{"formula": "gaseous TiCl3(Me-amd)", "case": "name: trichloro(N,N'-dimethylacetamidinato)titanium", "xc": "ωB97M-V//ωB97X-D3(BJ)", "contribution of nitrogen 2p atomic orbitals to the molecular orbital that loses an electron on vertical ionization [%]": 77, "contribution of hydrogen 1s atomic orbitals to the molecular orbital that loses an electron on vertical ionization [%]": 9, "contribution of chlorine 3p atomic orbitals to the molecular orbital that loses an electron on vertical ionization [%]": 6, "rms radius of the orbital vacated by ionization without geometry relaxation [Å]": 1.9}